Formula; Symmetry; Case; Functional; Remark; Result
surface step SiH3N(CH3)2(ads) → N(CH3)2(ads) + SiH3(ads) on Co/Si-terminated CoSi(100) with a preadsorbed Cp coverage of 1.9 nm⁻²; -; 1.56 nm² of surface per periodic cell; rev-vdW-DF2; "this method missed its lab check on clean surfaces' barriers; it may split as it lands"; activation barrier relative to the adsorbed reactant 1.12 eV
ligand-exchange pathway from SiH2F2 + AlH3 to SiH3F + AlH2F in the gas phase; -; -; ωB97M-V//ωB97X-D3(BJ); -; "Eckart tunneling correction factor for the highest transition state at 100 °C 1; Eckart tunneling correction factor for the highest transition state at 200 °C 1; Eckart tunneling correction factor for the highest transition state at 300 °C 1; Eckart tunneling correction factor for the highest transition state at 400 °C 1"
indium gallium oxide (amorphous, 2 In per 1 Ga); -; "In atom (bonded to 5 O; 3.10 Å from the defect) at interstitial H (charge -1; as a hydroxyl; nearest metals Ga at 2.5 Å, In at 2.7 Å, In at 2.8 Å, In at 3.0 Å and In at 3.1 Å)"; HSE06 on r2SCAN geometries; "such values missed their lab check, which had only other elements; a learned potential made the glass; it may ionize in a larger cell; metals trap two of the electrons, and in HSE06 such forms are almost never as stable as charge +1; includes a lasting rearrangement of the glass"; ¹¹⁵In quadrupolar coupling constant C_Q -174 MHz
gas-phase reaction e⁻ + Nb(t-C4H9)Cl4 → NbCl4⁻ + t-C4H9⁺ + e⁻; -; -; r2SCAN-D4//ωB97X-D3(BJ); not checked against measurements; thermochemical threshold at 0 K 5.47 eV
reactant-side complex (gas-phase ligand exchange, TiHF3 + AlH3 → TiH2F2 + AlH2F); -; S = 0; ωB97M-V//ωB97X-D3(BJ); not checked against measurements; enthalpy relative to the separated reactants at 298 K -82.9 kJ mol⁻¹
Ru substituting for Ni at the coincidence interface of NiAl(110) with two sheets of graphene; -; one solute atom per 1.04 nm², matched at 9:20 surface cells, rotated by 30°, graphene strained by 0.8% and -1.2%; r2SCAN+rVV10; "not checked against measurements; an idealized interface, with no sites tried inside the graphene"; free surface segregation energy, bulk NiAl substitutional site → NiAl fracture surface (negative when surface-bound) 0.09 eV
the gas-phase ion-pair formation e⁻ + La(NH2)(OEt)2 → La(OEt)2⁺ + NH2⁻ + e⁻; -; -; r2SCAN-D4//ωB97X-D3(BJ); not checked against measurements; thermochemical threshold at 0 K 7.83 eV
amorphous In-Ga-Zn oxide (In:Ga:Zn = 1:3:6); -; "Zn atom (bonded to 4 O; 3.97 Å from the defect) at an O vacancy holding one H (charge -1; as H on metal; the missing O was bonded to 1 Ga and 3 Zn; nearest metals Zn at 1.5 Å, Ga at 1.7 Å, Zn at 2.0 Å, Zn at 2.3 Å and Ga at 3.4 Å)"; r2SCAN; "not checked against measurements; a learned potential made the glass; metals trap two of the electrons, and in HSE06 such forms are almost never as stable as charge +1; without the cell's charged background, about 0.2 eV higher per unit of positive charge; with the core hole its sign may differ"; "initial-state Zn 1s core-level shift (CLS) from the mean Zn binding energy in the defect-free film 0.20 eV; ΔEB(Zn 1s, initial state) with respect to the same site in the defect-free cell -0.03 eV"
amorphous oxide with a metal composition of In:Ga:Zn = 3:1:2; -; "O atom (neighbours Ga at 1.98 Å (which has 4 O), Zn at 2.11 Å (4 O), In at 2.12 Å (5 O), Ga at 2.22 Å (5 O); 2.39 Å from the defect) at an O vacancy (charge 0; the missing O was bonded to 3 In and 1 Ga; nearest metals In at 1.5 Å, Ga at 1.8 Å, In at 2.3 Å, In at 2.4 Å and Zn at 3.0 Å)"; r2SCAN; "not checked against measurements; a learned potential made the glass; it may ionize in a larger cell; with the core hole its sign may differ"; "initial-state O 1s core-level shift (CLS) from the mean O binding energy in the defect-free film 0.35 eV; ΔEB(O 1s, initial state) with respect to the same site in the defect-free cell 0.46 eV"
bare Ru(0001); -; "band of the symmetric Ru-N stretch of N bonded to two C and two Ru (mixed with the motion of the slab's own bonds; one mode per cell) at the reacting site after the step SiMe3* → SiMe2* + Me* (earlier: SiMe3(NMe2) dissociates at its bond to NMe2), 1.0 nm² cell"; PBEsol; "not checked against measurements; the product may have lower forms"; surface-normal component of the infrared intensity per cell 0.7 km/mol
trigonal ditantalum nitride; No. 162; vacancy-mediated migration of Pt, Ta-site substitutional–vacancy pair, vacancy also on the Ta site; RPBE on r2SCAN geometries; "not checked against measurements; activation energies built on it missed their lab check"; "migration barrier Em (∥ [001]) 3.40 eV; upper bound on the migration barrier for three-dimensional diffusion 3.61 eV; highest transition-state energy among the impurity hops, referenced to the ground-state impurity–vacancy complex 1.67 eV"
hexagonal hafnium; No. 194; substitutional Zr dopant; optB86b-vdW on r2SCAN geometries; not checked against measurements; Zr defect formation energy (reference: elemental bulk Zr) 0.00 eV